According to transition-state theory on optB88-vdW//r2SCAN+rVV10 (no better than guessing on published processes), the initial uptake of (2,4-dimethylpentadienyl)(ethylcyclopentadienyl)ruthenium after the inhibitor butylphosphonic acid (100 Pa; a layer with a one-molecule gap in each cell wherever it stays, which leaves SiOCH with none) on clean Ru(0001) vs. methylated amorphous SiO2 as a proxy for SiOCH, with Si-CH3 and OH densities of 2.8 and 1.4 nm⁻² (under 10 Pa of precursor) (remark: r2SCAN+rVV10 missed its lab check on sticking probabilities; first steps on ideal surfaces, not a film's selectivity; one patch of a glass that a learned potential made; the slab may have a lower form; this approach missed its lab check on selectivity; uptake on Ru(0001) is rough; uptake on SiOCH may be too low) has a log10 of the ratio of the uptake rate on Ru(0001) to that on SiOCH at 250 °C of -19.3.